Simulation summary

Q: What does DFT-r2SCAN give for InMgSc$_{2}$ [Fm$\bar{3}$m]?
A: The density is 4.26 g/cm³, the energy above competing phases is 6 meV/atom, the cohesive energy is 3.39 eV/atom and the states at Fermi level is 0.78 per eV per atom.

Task: estimate the DFT-r2SCAN result for Ir$_{2}$Fe [Immm].
Answer: density 17.97 g/cm³, energy above competing phases 97 meV/atom, cohesive energy 6.35 eV/atom and states at Fermi level 0.95 per eV per atom

Q: What does r²SCAN+U give for FeAlO$_{4}$H$_{2}$ [Fdd2]?
A: The density is 4.05 g/cm³.

Task: estimate the DFT-HSE06 result for MnAc$_{2}$PbO$_{6}$ [P2$_{1}$/c].
Answer: density 9.11 g/cm³ and energy above competing phases 114 meV/atom

Q: What does r²SCAN+D4 give for LuOF [R-3m]?
A: The density is 8.50 g/cm³ and the energy above competing phases is 124 meV/atom.

Q: What does r²SCAN+U give for Cr$_{2}$CuKO$_{8}$ [C2/m]?
A: The density is 3.22 g/cm³.

Task: estimate the DFT-r2SCAN result for BiCs$_{3}$F$_{6}$ [P2$_{1}$/c].
Answer: density 4.83 g/cm³ and cohesive energy 3.79 eV/atom

Q: What does DFT-r2SCAN give for Sn$_{2}$Pt$_{2}$MnTa [P$\bar{4}$m2]?
A: The density is 11.80 g/cm³, the energy above competing phases is -20 meV/atom, the cohesive energy is 5.41 eV/atom and the states at Fermi level is 0.24 per eV per atom.

Task: estimate the r²SCAN+U result for Mn$_{19}$MgO$_{20}$ [I$\bar{4}$].
Answer: density 4.38 g/cm³ and energy above competing phases 12 meV/atom

Task: estimate the r²SCAN+rVV10 result for Sr$_{2}$PbP$_{2}$O$_{8}$ [R$\bar{3}$m].
Answer: density 5.73 g/cm³, energy above competing phases 3 meV/atom and cohesive energy 5.69 eV/atom

Task: estimate the DFT-r2SCAN result for InKS$_{2}$ [P4$_{1}$2$_{1}$2].
Answer: density 3.19 g/cm³, energy above competing phases 42 meV/atom and cohesive energy 3.40 eV/atom

Q: What does DFT-r2SCAN give for Pb$_{2}$Fr$_{5}$F$_{9}$ [R32]?
A: The density is 6.44 g/cm³ and the energy above competing phases is 22 meV/atom.

Task: estimate the r²SCAN+rVV10 result for PdHgCs$_{2}$I$_{6}$ [I4/mmm].
Answer: density 5.44 g/cm³ and cohesive energy 2.47 eV/atom

Q: What does r²SCAN+rVV10 give for Cs$_{2}$HfBr$_{6}$ (cesium hafnium bromide) [P6$_{3}$mc]?
A: The density is 4.94 g/cm³, the energy above competing phases is 8 meV/atom and the cohesive energy is 3.82 eV/atom.

Task: estimate the DFT-PBE result for TiLu$_{2}$O$_{5}$ [P2$_{1}$/m].
Answer: density 7.58 g/cm³, energy above competing phases 9 meV/atom and cohesive energy 7.03 eV/atom

Task: estimate the DFT-r2SCAN result for Cm3Pd2Ga5Al4 [Amm2].
Answer: density 8.83 g/cm³, energy above competing phases 123 meV/atom, cohesive energy 4.01 eV/atom and states at Fermi level 0.35 per eV per atom

Q: What does r²SCAN+rVV10 give for FeOF (iron oxyfluoride) [Amm2]?
A: The density is 4.17 g/cm³, the energy above competing phases is 100 meV/atom and the cohesive energy is 4.93 eV/atom.
In experiments on FeOF (rutile, P42/mnm), the density is 4.58 g/cm³ (X-ray density, X-ray cell).

Q: What does DFT-r2SCAN give for CdNi$_{4}$Lu [F$\bar{4}$3m]?
A: The density is 10.55 g/cm³, the energy above competing phases is -52 meV/atom, the cohesive energy is 4.34 eV/atom and the states at Fermi level is 0.67 per eV per atom.

Q: What does DFT-r2SCAN give for defect chalcopyrite ZnGa2S4 [I-4]?
A: The density is 3.77 g/cm³, the energy above competing phases is -30 meV/atom and the cohesive energy is 3.60 eV/atom.
When it is measured, the density is 3.8 g/cm³ (defect chalcopyrite, structure uncertain).

Task: estimate the DFT-PBE result for MgV$_{2}$O$_{6}$ (magnesium metavanadate) [I4/mmm].
Answer: density 1.45 g/cm³, energy above competing phases -22 meV/atom and cohesive energy 5.93 eV/atom

Task: estimate the r²SCAN+rVV10 result for Ba$_{3}$TeS$_{2}$ [P$\bar{3}$m1].
Answer: density 4.66 g/cm³, energy above competing phases 27 meV/atom and cohesive energy 4.87 eV/atom

Q: What does DFT-PBE give for Nd5Tl4 [P63/mcm]?
A: The density is 9.20 g/cm³, the energy above competing phases is 6 meV/atom and the states at Fermi level is 1.17 per eV per atom.

Task: estimate the DFT-r2SCAN result for HgNa$_{3}$F$_{5}$ [Cmmm].
Answer: density 4.83 g/cm³, energy above competing phases 56 meV/atom and cohesive energy 3.35 eV/atom

Task: estimate the DFT-r2SCAN result for double perovskite BiEuBa$_{2}$O$_{6}$ [C2/m].
Answer: density 7.46 g/cm³, energy above competing phases -93 meV/atom and cohesive energy 5.03 eV/atom

Task: estimate the DFT-r2SCAN result for Mg$_{3}$Cs$_{4}$F$_{10}$ [I4/mmm].
Answer: density 4.78 g/cm³, energy above competing phases 36 meV/atom and cohesive energy 4.39 eV/atom

Q: What does DFT-r2SCAN give for Tl2Hg6Te7 [P-421m]?
A: The density is 7.59 g/cm³, the energy above competing phases is 35 meV/atom and the cohesive energy is 1.72 eV/atom.

Q: What does DFT-r2SCAN give for Ni$_{2}$PaB$_{2}$ [I4/mmm]?
A: The density is 10.54 g/cm³, the energy above competing phases is 103 meV/atom, the cohesive energy is 6.06 eV/atom and the states at Fermi level is 0.66 per eV per atom.

Q: What does r²SCAN+U give for Na$_{2}$FeO$_{4}$ (sodium ferrate) [Cmcm]?
A: The density is 2.94 g/cm³ and the energy above competing phases is 127 meV/atom.

Q: What does DFT-r2SCAN give for Re$_{3}$Na$_{5}$O$_{12}$ [R$\bar{3}$]?
A: The density is 6.19 g/cm³, the energy above competing phases is 116 meV/atom and the cohesive energy is 4.93 eV/atom.

Q: What does DFT-PBE give for MnAgRb$_{2}$Cl$_{6}$ [I4/mmm]?
A: The density is 3.31 g/cm³, the energy above competing phases is -9 meV/atom, the cohesive energy is 3.01 eV/atom and the states at Fermi level is 0.06 per eV per atom.

Task: estimate the r²SCAN+rVV10 result for Be4OF6 [P42/nmc].
Answer: density 2.70 g/cm³, energy above competing phases 51 meV/atom and cohesive energy 5.54 eV/atom

Task: estimate the DFT-r2SCAN result for HfNiLi$_{2}$O$_{4}$ [I$\bar{4}$m2].
Answer: density 6.94 g/cm³, energy above competing phases 12 meV/atom and cohesive energy 5.73 eV/atom